Simulation summary

Q: What does HSE12s give for silver orthosilicate (P4_2/n, no. 86)?
A: The theoretical direct gap Eg,dir is 2.437 eV.

Q: What does r²SCAN+D4 give for the (010) surface of barium orthosilicate (P2_1/m, no. 11) (11.4 Å slab)?
A: The surface energy is 0.71 J/m2.